We ran DFT-r2SCAN on CaPd2Bi2 [P2_1/m, #11] and found that its absorption cross section per particle volume (C_abs/V) for a small sphere immersed in water, 400 to 700 nm is 21 μm²/μm³ and its absorption cross section per particle volume (C_abs/V) for a small sphere immersed in water, 700 to 1350 nm is 7.0 μm²/μm³. When Na2InNpSe4 [P2/m, #10] is calculated with r2SCAN+rVV10, the g(EF) is 0.14 per eV per atom. When YZrZn2 [P4/mmm, #123] is calculated with DFT-r2SCAN, the logarithmic derivative of the magnetic moment with respect to volume is 2.32 and the bulk modulus (K) is 83.8 GPa. We ran DFT-r2SCAN on VPd5Zn4 [P4/mmm] and found that its g(EF) is 0.31 per eV per atom. When Ba3Ga2NbO9 [P-3m1] is calculated with DFT-r2SCAN, the cell volume per atom is 13.0 Å³/atom. When C2H12GaN2O11P3 [Cc, #9] is calculated with r2SCAN+rVV10, the ratio of bulk to shear moduli (K/G) is 2.11, the speed of longitudinal sound waves is 5.64 km/s, the shear sound velocity is 3.04 km/s, the vm is 3.39 km/s, the TD is 485 K and the minimum lattice thermal conductivity κ_min is 1.5 W/(m K). We ran r2SCAN shifted to the HSE06 gap on Ba3In2O5Te [P4/mmm, #123] and found that its calculated absorption edge offset above Eg is 1.30 eV, its photon energy at which the direct absorption coefficient reaches 10 μm⁻¹ is 3.56 eV, its direct absorption coefficient at 589 nm is 1.7 per μm and its theoretical maximum power conversion efficiency of a 0.5 μm thick solar cell from direct absorption is 8.5 %. When FrTl5Br6 [C2/m, #12] is calculated with DFT-HSE06, the calculated direct gap Eg^dir is 3.39 eV, the calculated band gap with SOC is 3.07 eV and the calculated SOC-corrected minimum direct gap is 3.12 eV.